Calculated properties

## CaYGa (Cmcm)
r2SCAN results
plasma frequency: 2.76 eV
rms Fermi velocity: 3.72 ×10⁵ m/s
resistivity times mean free path: 27.4 ×10⁻¹⁶ Ω m²
lowest plasma frequency: 2.03 eV
highest plasma frequency: 3.06 eV
resistivity times mean free path along best axis: 22.0 ×10⁻¹⁶ Ω m²

## Mg$_{3}$Ag$_{2}$Au$_{4}$ (C2/c)
r2SCAN results
plasma frequency: 5.56 eV
rms Fermi velocity: 9.08 ×10⁵ m/s
resistivity times mean free path: 15.4 ×10⁻¹⁶ Ω m²
lowest plasma frequency: 4.75 eV
highest plasma frequency: 6.12 eV
resistivity times mean free path along best axis: 13.0 ×10⁻¹⁶ Ω m²

## La$_{5}$Ir$_{2}$AuIn$_{2}$ (P4/mbm)
r2SCAN results
plasma frequency: 2.45 eV
rms Fermi velocity: 3.23 ×10⁵ m/s
resistivity times mean free path: 30.8 ×10⁻¹⁶ Ω m²
lowest plasma frequency: 1.85 eV
highest plasma frequency: 3.34 eV
resistivity times mean free path along best axis: 18.8 ×10⁻¹⁶ Ω m²

## Rh6Pt (C2/m)
r2SCAN results
plasma frequency: 8.07 eV
rms Fermi velocity: 5.15 ×10⁵ m/s
resistivity times mean free path: 4.15 ×10⁻¹⁶ Ω m²
lowest plasma frequency: 7.78 eV
highest plasma frequency: 8.22 eV
resistivity times mean free path along best axis: 4.01 ×10⁻¹⁶ Ω m²

## CeAlSi$_{2}$ (P$\bar{3}$m1)
r2SCAN results
plasma frequency: 2.60 eV
rms Fermi velocity: 3.84 ×10⁵ m/s
resistivity times mean free path: 30.9 ×10⁻¹⁶ Ω m²
lowest plasma frequency: 1.28 eV
highest plasma frequency: 3.05 eV
resistivity times mean free path along best axis: 22.9 ×10⁻¹⁶ Ω m²

## Mg$_{2}$IrZn (Pmmn)
r2SCAN results
plasma frequency: 5.14 eV
rms Fermi velocity: 6.59 ×10⁵ m/s
resistivity times mean free path: 13.2 ×10⁻¹⁶ Ω m²
lowest plasma frequency: 4.53 eV
highest plasma frequency: 6.09 eV
resistivity times mean free path along best axis: 9.71 ×10⁻¹⁶ Ω m²

## RhIrO4 (Cmmm)
r2SCAN results
plasma frequency: 2.79 eV
rms Fermi velocity: 2.62 ×10⁵ m/s
resistivity times mean free path: 17.6 ×10⁻¹⁶ Ω m²
lowest plasma frequency: 2.65 eV
highest plasma frequency: 2.86 eV
resistivity times mean free path along best axis: 16.0 ×10⁻¹⁶ Ω m²

## Yb$_{2}$Ru$_{3}$RhSi$_{4}$ (P$\bar{4}$m2)
r2SCAN results
plasma frequency: 3.39 eV
rms Fermi velocity: 2.35 ×10⁵ m/s
resistivity times mean free path: 14.7 ×10⁻¹⁶ Ω m²
lowest plasma frequency: 3.28 eV
highest plasma frequency: 3.59 eV
resistivity times mean free path along best axis: 14.5 ×10⁻¹⁶ Ω m²

## BaTiSe$_{3}$ (P6$_{3}$/mmc)
r2SCAN+rVV10 results
plasma frequency: 1.32 eV
rms Fermi velocity: 2.77 ×10⁵ m/s
resistivity times mean free path: 87.0 ×10⁻¹⁶ Ω m²
lowest plasma frequency: 1.02 eV
highest plasma frequency: 1.79 eV
resistivity times mean free path along best axis: 52.0 ×10⁻¹⁶ Ω m²

## Pt₆RhSc (P4/mmm)
r2SCAN results
plasma frequency: 4.96 eV
rms Fermi velocity: 3.88 ×10⁵ m/s
resistivity times mean free path: 9.22 ×10⁻¹⁶ Ω m²
lowest plasma frequency: 4.71 eV
highest plasma frequency: 5.08 eV
resistivity times mean free path along best axis: 9.12 ×10⁻¹⁶ Ω m²

## Ni₄ErB (P6/mmm)
r2SCAN results
plasma frequency: 3.70 eV
rms Fermi velocity: 4.16 ×10⁵ m/s
resistivity times mean free path: 15.6 ×10⁻¹⁶ Ω m²
lowest plasma frequency: 2.89 eV
highest plasma frequency: 4.95 eV
resistivity times mean free path along best axis: 9.12 ×10⁻¹⁶ Ω m²

## Co$_{3}$FeN$_{4}$ (I$\bar{4}$2m)
r2SCAN results
plasma frequency: 3.88 eV
rms Fermi velocity: 3.42 ×10⁵ m/s
resistivity times mean free path: 12.2 ×10⁻¹⁶ Ω m²
lowest plasma frequency: 3.54 eV
highest plasma frequency: 4.04 eV
resistivity times mean free path along best axis: 11.6 ×10⁻¹⁶ Ω m²

## Mn₄YB₄ (P2/c)
r2SCAN results
plasma frequency: 1.36 eV
rms Fermi velocity: 1.59 ×10⁵ m/s
resistivity times mean free path: 46.5 ×10⁻¹⁶ Ω m²
lowest plasma frequency: 1.16 eV
highest plasma frequency: 1.59 eV
resistivity times mean free path along best axis: 34.7 ×10⁻¹⁶ Ω m²

## Y6InGe2Te3 (C2/m)
r2SCAN+rVV10 results
plasma frequency: 1.99 eV
rms Fermi velocity: 3.69 ×10⁵ m/s
resistivity times mean free path: 48.1 ×10⁻¹⁶ Ω m²
lowest plasma frequency: 1.52 eV
highest plasma frequency: 2.37 eV
resistivity times mean free path along best axis: 33.8 ×10⁻¹⁶ Ω m²

## CoPdSn$_{4}$ (R$\bar{3}$m)
r2SCAN results
plasma frequency: 4.80 eV
rms Fermi velocity: 7.31 ×10⁵ m/s
resistivity times mean free path: 17.2 ×10⁻¹⁶ Ω m²
lowest plasma frequency: 4.59 eV
highest plasma frequency: 4.90 eV
resistivity times mean free path along best axis: 16.6 ×10⁻¹⁶ Ω m²

## Sr$_{2}$Mg$_{6}$RhIr (Fm$\bar{3}$m)
r2SCAN results
plasma frequency: 4.55 eV
rms Fermi velocity: 6.48 ×10⁵ m/s
resistivity times mean free path: 16.9 ×10⁻¹⁶ Ω m²

## Ba$_{2}$ZnGe$_{2}$ (C2/m)
r2SCAN results
plasma frequency: 0.82 eV
rms Fermi velocity: 4.44 ×10⁵ m/s
resistivity times mean free path: 347 ×10⁻¹⁶ Ω m²
lowest plasma frequency: 0.58 eV
highest plasma frequency: 1.04 eV
resistivity times mean free path along best axis: 231 ×10⁻¹⁶ Ω m²

## V$_{2}$RuIr (Amm2)
r2SCAN results
plasma frequency: 2.91 eV
rms Fermi velocity: 2.79 ×10⁵ m/s
resistivity times mean free path: 17.5 ×10⁻¹⁶ Ω m²
lowest plasma frequency: 2.40 eV
highest plasma frequency: 3.39 eV
resistivity times mean free path along best axis: 13.9 ×10⁻¹⁶ Ω m²

## Rh6Zn5Ge (Cmmm)
r2SCAN results
plasma frequency: 5.89 eV
rms Fermi velocity: 7.22 ×10⁵ m/s
resistivity times mean free path: 10.7 ×10⁻¹⁶ Ω m²
lowest plasma frequency: 5.63 eV
highest plasma frequency: 6.17 eV
resistivity times mean free path along best axis: 10.0 ×10⁻¹⁶ Ω m²

## CaRu$_{2}$B$_{2}$ (C2/c)
r2SCAN results
plasma frequency: 2.24 eV
rms Fermi velocity: 2.56 ×10⁵ m/s
resistivity times mean free path: 28.5 ×10⁻¹⁶ Ω m²
lowest plasma frequency: 1.97 eV
highest plasma frequency: 2.62 eV
resistivity times mean free path along best axis: 21.3 ×10⁻¹⁶ Ω m²

## CaMn4In8 (I4/mmm)
r2SCAN results
plasma frequency: 4.33 eV
rms Fermi velocity: 6.02 ×10⁵ m/s
resistivity times mean free path: 17.4 ×10⁻¹⁶ Ω m²
lowest plasma frequency: 4.21 eV
highest plasma frequency: 4.57 eV
resistivity times mean free path along best axis: 16.2 ×10⁻¹⁶ Ω m²

## BaAg$_{5}$ (P6/mmm)
r2SCAN results
plasma frequency: 5.13 eV
rms Fermi velocity: 6.25 ×10⁵ m/s
resistivity times mean free path: 14.6 ×10⁻¹⁶ Ω m²
lowest plasma frequency: 3.94 eV
highest plasma frequency: 6.93 eV
resistivity times mean free path along best axis: 8.93 ×10⁻¹⁶ Ω m²

## Ti$_{3}$Ni$_{2}$Rh (P2/m)
r2SCAN results
plasma frequency: 3.56 eV
rms Fermi velocity: 2.86 ×10⁵ m/s
resistivity times mean free path: 11.7 ×10⁻¹⁶ Ω m²
lowest plasma frequency: 3.04 eV
highest plasma frequency: 3.92 eV
resistivity times mean free path along best axis: 9.41 ×10⁻¹⁶ Ω m²

## Sc2As (P-62m)
r2SCAN results
plasma frequency: 1.77 eV
rms Fermi velocity: 2.37 ×10⁵ m/s
resistivity times mean free path: 41.9 ×10⁻¹⁶ Ω m²
lowest plasma frequency: 1.31 eV
highest plasma frequency: 2.44 eV
resistivity times mean free path along best axis: 22.9 ×10⁻¹⁶ Ω m²